tetragonal Ca5Ag2Bi (I4/mcm) / DFT (r2SCAN) / Ag-site V_zz: -3.69 ×10²¹ V/m² / asymmetry parameter of the electric field gradient at Ag: 0.06 / Bi-site V_zz: 4.32 ×10²¹ V/m² / asymmetry parameter of the electric field gradient at Bi: 0.00 / magnitude of the Bi quadrupole coupling constant: 44.1 MHz / highest Bi NQR frequency: 7.35 MHz
orthorhombic FeCoCuGe2 (Pmma) / DFT (r2SCAN) / G-modulus: 73.3 GPa / elastic modulus: 185 GPa / ν: 0.26 / ρ_calc: 8.17 g/cm3 / K: 131 GPa / universal anisotropy index (5G_V/G_R + K_V/K_R − 6): 0.27
trigonal Ca3Mg2Ni2As4 (P-3m1) / DFT (r2SCAN) / heat of formation: -0.97 eV atom⁻¹
La11V12O36 (P1) / r2SCAN+U / net magnetic moment μ: 0.00 μB/atom